At the DFT-r2SCAN level, H replacing O (H_O) in MgO [No. 225] (charge +1) shows a hydrogen–magnesium distance for the 6 closest magnesium neighbors of 2.20 Å and a radial force constant k_r between H and each of its 6 nearest Mg neighbours of -0.4 eV/Å².